Calculated properties

We ran LDA on neutral interstitial selenium (Seᵢ) in BaAl₄Se₇ (Pc, No. 7) (24-atom cell, from the pure elements) (remark: doubtful: it includes the strain energy of another functional's geometry) and found that its energy of formation is 0.90 eV. We ran LDA on a neutral hydrogen interstitial (Hᵢ) in YGa₂Sb (P4/mmm, No. 123) (32-atom cell, from the pure elements) (remark: doubtful: it includes the strain energy of another functional's geometry) and found that its energy of formation is 0.74 eV. We ran PBEsol on a neutral vacant fluorine site (Va_F) (next to 2 Cu) in CuHgF₅ (P1̄, No. 2) (28-atom cell, from the pure elements) and found that its energy of formation is 1.56 eV. When neutral antisite nickel on the antimony sublattice (Ni_Sb) (site 3 of 3) in MgLa₂Ni₃Sb₄ (P4̄m2, No. 115) (30-atom cell, from the pure elements) is calculated with LDA (remark: doubtful: it includes the strain energy of another functional's geometry), the energy of formation is 2.23 eV.